{"compound": "O solute atom at the [001] symmetric tilt Σ5 (210) grain boundary in face-centred cubic Ir", "system": "solute at its minimum-energy site, area per solute 0.83 nm²", "method": "r2SCAN", "distance between the oxygen solute and its closest iridium neighbor [angstrom]": 2.02, "Bader partial charge of the O impurity atom [e]": -0.92, "atomic volume of the O solute (Voronoi) [Å^3]": 12.3}